Simulation summary

formula	symmetry	case	functional	remark	result
amorphous InGaO_x (In/Ga = 1/5)	-	O atom (neighbours Ga at 1.84 Å (which has 4 O), Ga at 1.89 Å (4 O), In at 2.20 Å (5 O); 2.44 Å from the defect) at an O vacancy (charge +2; the missing O was bonded to 3 Ga; nearest metals Ga at 2.1 Å, Ga at 2.6 Å, Ga at 2.7 Å, Ga at 3.1 Å and Ga at 3.4 Å)	r²SCAN	such values missed their lab check; a learned potential made the glass; includes a lasting rearrangement of the glass	¹⁷O NMR quadrupolar coupling parameter C_Q 6.20 MHz; quadrupole asymmetry parameter η 0.49
2H-MoS2	P63/mmc	O on S's site, 2H polytype, at the measured lattice, charge 0	r²SCAN	-	average Bader charge of 5 S atoms 4.1 Å from the defect center -0.63 e